DFT (r2SCAN) predicts that PtBaSi (space group #198) has an energy of formation of -1.08 eV/atom.
r²SCAN+D4 gives HfAs$_2$Se$_2$ (space group #164) an energy of formation of -0.92 eV/atom.
DFT (r2SCAN) gives La9Sc7O24 (space group P-1) an energy of formation of -3.78 eV/atom.
optB86b-vdW predicts that Ge$_2$Sb$_2$Se$_3$S$_2$ (space group #8) has an energy of formation of -0.27 eV/atom.
r²SCAN+rVV10 predicts that K4PN3 (space group R3) has an energy of formation of -0.42 eV/atom.
r²SCAN+rVV10 gives Mo$_3$Cs$_2$P$_3$ (space group #187) an energy of formation of -0.48 eV/atom.
DFT-PBEsol predicts that BaMg2Se3 (space group Cmc21) has an energy of formation of -1.43 eV/atom.
DFT (r2SCAN) gives Li$_5$GeSi (space group #160) an energy of formation of -0.34 eV/atom.